1. CH3CH2CHC* → CH3CHCHC* + H* on Co/Si-terminated CoSi2(110): rev-vdW-DF2 (remark: this method missed its lab check) forward barrier E_a,fwd, referenced to the adsorbed reactant 0.90 eV
2. hydroxylated α-Al2O3(0001), with 15.3 bridging OH per nm², reaction O-SiH(NMe2)2* + H2O → O-SiH(NMe2)(OH)* + HNMe2 (co-reactant's ligand exchange; following O-H* + SiH(NMe2)3 → O-SiH(NMe2)2* + HNMe2; the grafted Si is bonded to one O of the surface), 1.37 nm² cell: transition-state theory on rev-vdW-DF2//r2SCAN+rVV10 (remark: r2SCAN+rVV10 missed its lab check on barriers; a higher saddle may lie on the way) log10 of the reaction rate per free site (s⁻¹) from the gas phase at 1 Torr and 100 °C -14.3, log10 of the reaction rate per free site (s⁻¹) from the gas phase at 1 Torr and 200 °C -10.9, log10 of the reaction rate per free site (s⁻¹) from the gas phase at 1 Torr and 300 °C -8.7, log10 of the reaction rate per free site (s⁻¹) from the gas phase at 1 Torr and 400 °C -7.1, base-10 logarithm of the forward reaction rate constant (s⁻¹) from the adsorbed complex at 100 °C -12.2, base-10 logarithm of the forward reaction rate constant (s⁻¹) from the adsorbed complex at 200 °C -7.1
3. 4H-silicon carbide, Cl-Sc pair (Cl_C–Sc_Si), 4H polytype, charge +2, on the C site with 4 Si at 1.89 Å and the Si site with 4 C at 1.88 to 1.89 Å, atom: Cl with 3 Si at 2.28 Å and 1 Sc at 2.49 Å, part of the defect: r²SCAN ground-state q_Bader(Cl) -0.90 e
4. Mo3Si (trimolybdenum silicide) (space group No. 223), Ga diffusion by exchange with a vacancy, occupying the Mo lattice site, associated with a missing Mo atom: r²SCAN (remark: not checked against measurements) binding energy of the solute–vacancy pair (positive values mean binding) 0.61 eV